Computed values

[SCAN] Sc2ZrGaC in P4/mmm, on the lattice of Sc2TiGaC: electronic density of states near the Fermi level (within about 0.2 eV) = 0.353 states/eV per atom
[PET-OMat-S (machine-learned potential)] tetragonal HfZrAuZn intermetallic in P4mm: elastic constant C44 = 58.46 GPa, ν (Hill average) = 0.387, speed of sound (longitudinal, polycrystalline) = 3.594 km/s, v_t (polycrystal) = 1.543 km/s, θ_D from the mean sound velocity = 194.0 K
[SevenNet-0 (machine-learned potential)] rhombohedral Mg₃Zn₂S₃Se₂ in R3m, -1.5% uniaxial strain along [1-100]: mean atomic volume = 23.2 A^3/atom
[PBEsol] Ni2AuGa in Fm-3m (remark: without LO-TO splitting): maximum zone-center phonon frequency (no LO-TO splitting) = 216 cm⁻¹
[PBEsol] La2Ni3Si in P-6m2: B_0 = 99 GPa
[r2SCAN] orthorhombic silver aluminate (AgAlO₂) in Pna2₁, -1.2% biaxial strain in the (001) plane: E_strained − E_unstrained = 1.710 meV atom⁻¹, average in-plane stress (tensile positive) = -1.863 GPa
[r2SCAN] rhombohedral ordered Sr₀.₅Ca₀.₅Cl in R3̄m: ΔE_f = -1.93 eV atom⁻¹
[LDA] hexagonal diamond tin, -1.5% biaxial strain in the (0001) plane: electronic density of states near the Fermi level (within about 0.2 eV) = 0.075 states/eV per atom